First-principles data

Q: What does GGA-PBEsol give for Al₂PAs [R3m, #160]?
A: The theoretical lowest direct bandgap is 2.033 eV.

Q: What does GGA-PBEsol give for ScGaN₂ [R3̄m, #166]?
A: The theoretical lowest direct bandgap is 2.826 eV.

Q: What does GGA-PBEsol give for SrCaHfSnO₆ [F4̄3m, #216]?
A: The theoretical lowest direct bandgap is 3.820 eV.

Task: estimate the SCAN result for InGaPAs [P3m1] (+2.25% uniaxial strain along [0001], other dimensions held).
Answer: theoretical lowest direct bandgap 0.452 eV